| crystal | space group | case | theory | result |
|---|---|---|---|---|
| RuO2 | I41/amd | - | GGA-PBEsol | lattice constant a 3.809 Å; lattice constant c 9.792 Å |
| sudburyite (PdSb) | P63/mmc | Bi-on-Sb substitution, 1 in 16 | GGA-PBEsol | lattice constant a 4.095 Å; lattice constant c 5.581 Å; mean distance from the doped site to its 6 nearest neighbours 2.836 Å; change in volume per atom 0.600 % |